Calculated properties

1. amorphous In-Ga-Zn oxide (In:Ga:Zn = 1:4:1), O atom (bonded to 2 Ga and 1 Zn; 2.88 Å from the defect) at an O vacancy holding one H (charge -1; as H on metal; the missing O was bonded to 3 Ga; nearest metals Ga at 1.8 Å, Ga at 2.0 Å, Ga at 2.3 Å, In at 2.8 Å and Ga at 2.9 Å): r²SCAN (remark: such values missed their lab check; a learned potential made the glass; metals trap two of the electrons, and in HSE06 such forms are almost never as stable as charge +1; includes a lasting rearrangement of the glass) quadrupole coupling C_Q of ¹⁷O 5.42 MHz, field-gradient asymmetry η 0.77
2. gaseous Ta(NMe2), name: (dimethylamido)tantalum: r2SCAN-D4//ωB97X-D3(BJ) (remark: not checked against measurements; a ground state's spin is unsure) adiabatic ionization energy 6.37 eV
3. gallium zinc oxide (amorphous, 5 Ga per 1 Zn), Ga atom (neighbours O at 1.84, 1.85, 1.90 and 2.28 Å; nearest metal Ga at 2.96 Å; 2.5 Å from the defect) with the most spin in its sphere at an O vacancy (charge +1; the missing O was bonded to 2 Ga and 1 Zn; nearest metals Ga at 1.7 Å, Ga at 2.5 Å, Zn at 2.8 Å, Ga at 3.4 Å and Ga at 3.6 Å): HSE06 on r2SCAN geometries (remark: not checked against measurements; a learned potential made the glass; it may ionize in a larger cell; this method's Ga and In couplings were 30 to 70% too small in two measured radicals; the isotropic part lacks core polarization; this form is never the stable one in HSE06) isotropic ⁶⁹Ga hyperfine coupling 1729 MHz, principal ⁶⁹Ga hyperfine value (smallest in size) 1686 MHz, principal ⁶⁹Ga hyperfine value (middle in size) 1687 MHz, principal ⁶⁹Ga hyperfine value (largest in size) 1813 MHz
4. Si dangling bond backed by two O and one Si near the SiO2/Si(110) interface, 1.4 Å into the a-SiO2 from interface 1: HSE (remark: one site in one model; this method missed its lab check) transition level above valence band of Si (+1/0) 0.62 eV, transition level below conduction band of Si (+1/0) 0.51 eV, transition level above valence band of amorphous SiO2 (+1/0) 4.15 eV, transition level below conduction band of amorphous SiO2 (+1/0) 3.32 eV